Computed values

a learned potential, harmonic, on a structure that the potential relaxed and DFT didn't predicts that Li2WO4 (No. 19) has a lowest optical phonon at Γ (negative if imaginary) by a learned potential of 63 cm⁻¹, a highest phonon at Γ without the LO shift by a learned potential of 930 cm⁻¹, a lowest phonon among the waves that double the cell (negative if imaginary) by a learned potential of 43 cm⁻¹, a most imaginary phonon (negative, or 0 if there is none) by a learned potential of 0 cm⁻¹, a top of the phonon spectrum by a learned potential of 930 cm⁻¹ and a mean phonon frequency by a learned potential of 411 cm⁻¹.